Calculations on YAg3Ti4O12 (Im-3) with r2SCAN yield a real part ε_1 of the complex permittivity for 633 nm light of 9.5 and an imaginary part of the dielectric function at 633 nm of 4.7.
With r2SCAN, we obtain for WIr2Zn2 (Cmmm) an unscreened plasma energy of the conduction electrons of 6.16 eV, a lowest bare plasma energy over all polarisations of 5.35 eV, a lowest-energy plasmon of 14.15 eV, a Q_LSP (−ε′/ε″) at 633 nm of 0.03, a solar-weighted absorptance of an optically thick sample of 38 % and a light transmittance τ_v of a 10 nm layer of 17 %.